Crystal  Case  Method  Remark  Free-surface segregation energy from an interstitial site in bulk CoSi₂ (negative if bound), solute on the SiC fracture surface [eV]
interstitial F at the Si-terminated CoSi₂(111)/Si-terminated 3C-SiC(111) coincidence interface  1 solute per 1.10 nm², 9:13 surface unit cell match, twist angle 13.9°, SiC strain 1.5% and 1.5%  r2SCAN  not checked against measurements; an idealized interface, with no sites tried inside the SiC; includes a transfer of charge that parted faces wouldn't have  -6.17